DFT-PBE predicts that Al2GaP3 (space group P3m1) (lattice parameters set to InAl2P3 values) has a reciprocal of the direction-averaged inverse hole effective mass of 0.247 m_e.

DFT-PBEsol gives W2CoTa (space group F-43m) (remark: not the ground state) a V/N of 15 Å3/atom.

DFT-PBE predicts that Al4GaInN6 (space group Cm) ((010) plane strained biaxially by -1%) has a reciprocal of the direction-averaged inverse hole effective mass of 0.641 m_e, an energy relative to the unstrained structure of 2.701 meV/atom and an average in-plane stress (tensile positive) of -3.603 GPa.

DFT-PBEsol predicts that WS3 (space group P4/ncc) has a V/N of 24 Å3/atom.

DFT-PBE predicts that Co3FePrB (space group P6/mmm) (remark: 4f levels left out) has a theoretical k-mesh bandgap (can be wider than the actual bandgap, values under 0.1 eV given as 0) of 0.00 eV.

DFT (LDA) predicts that Ba3SSe2 (space group P-6m2) (remark: doubtful: it includes the strain energy of another functional's geometry) has a heat of formation of -2.0 eV per atom.

DFT-PBEsol gives PbZrBa2O6 (space group P4/mmm) ((110) plane strained biaxially by +0.5%) (remark: doubtful) a reciprocal of the direction-averaged inverse hole effective mass of 1.211 m_e.

DFT-r2SCAN predicts that Ir2Si (space group P63/mmc) (at 10 GPa) has a cell parameter a of 4.127 angstrom, a c lattice constant of 5.388 angstrom, a D_calc of 17.24 g cm⁻³, an average distance from each atom to its closest neighbor of 2.487 angstrom, a min. Si–1NN distance of 2.383 angstrom and a maximum distance from Si to its first-shell neighbors of 2.383 angstrom. In experiments on Ir2Si (Pnma) at ambient pressure, the density is 17.066 g/cm³ (X-ray).

DFT-r2SCAN gives Nb3Ta2C2N3 (space group Amm2) a V/N of 11 Å3/atom.

DFT-r2SCAN predicts that HgZn5Te6 (space group Cm) (-2% biaxial strain in the (100) plane) has a V/N of 29 Å3/atom.

DFT-PBE gives Fe4BaKAs4 (space group Cmmm) a V/N of 20 Å3/atom.

DFT-PBE gives GaZn2Li2Sb (space group Pm) ((001) plane strained biaxially by -1.2%) a DOS near E_F (about ±0.4 eV) of 0.168 states/eV per atom, an energy relative to the unstrained structure of 2.132 meV/atom and an average in-plane stress (tensile positive) of -1.579 GPa.

DFT (LDA) gives ordered CdTe0.75Se0.25 (space group P-43m) a cell parameter a of 6.324 angstrom, a D_calc of 5.985 g cm⁻³, an average distance from each atom to its closest neighbor of 2.691 angstrom, a min. Se–1NN distance of 2.642 angstrom and a maximum distance from Se to its first-shell neighbors of 2.642 angstrom.

DFT-PBE gives MoCrN2 (space group P4/mmm) (remark: doubtful) a bulk modulus B_0 of 274 GPa.

MACE-MPA-0 (machine-learned potential) gives VFeAs2 (space group Pmn21) a lowest ω_opt(Γ) (< 0 if imaginary) of 104.0 1/cm.

DFT-r2SCAN gives wurtzite AlSb a lowest ω_opt(Γ) (< 0 if imaginary) of 51.10 1/cm.

DFT-PBEsol predicts that Sr2PbSnO6 (space group Fm-3m) has a Hill shear modulus of 70.56 GPa, a Hill Young's modulus E_H of 180.9 GPa, a C11 of 275.6 GPa, a C12 of 69.79 GPa, a C44 of 54.59 GPa and a Poisson's ratio ν_H in the Hill approximation of 0.282.

WC predicts that NiFe2 (space group Fd-3m) has a net magnetization of 1.6 μ_B/atom.

DFT-PBEsol predicts that TiMg2GeO6 (space group R3) (remark: doubtful: it includes the strain energy of another functional's geometry) has a heat of formation of -2.6 eV per atom.

SevenNet-l3i5 (machine-learned potential) gives Zn2Mg5O7 (space group R-3m) a C44 of 65.99 GPa, a Poisson's ratio ν_H in the Hill approximation of 0.275, an aggregate compressional wave velocity V_P of 7.624 km/s, a polycrystalline transverse sound velocity of 4.248 km/s and a θ_D^el of 658.1 K.

MACE-MPA-0 (machine-learned potential) predicts that rutile TiO2 (space group P42/mnm) (+1% uniaxial strain along [001]) (remark: without LO-TO splitting) has a highest phonon wavenumber at q = 0 (without LO–TO splitting) of 761 1/cm. Experiment gives unstrained TiO2 (rutile, P42/mnm) a highest zone-centre phonon of 826 cm⁻¹ (B2g, highest Raman-active mode).

DFT-PBE gives Al2Nb (space group I4/mmm) (lattice parameters set to MoAl2 values) a DOS near E_F (about ±0.2 eV) of 1.046 states/eV per atom and a mean Fermi speed of 3.313 10⁵ m/s.

DFT-r2SCAN predicts that Al3As2Sb (space group P3m1) has a theoretical lowest direct band-gap energy E_dir of 1.088 eV.

DFT-PBEsol gives NbBiLi2O6 (space group R-3) (remark: doubtful) a reciprocal of the direction-averaged inverse hole effective mass of 2.083 m_e.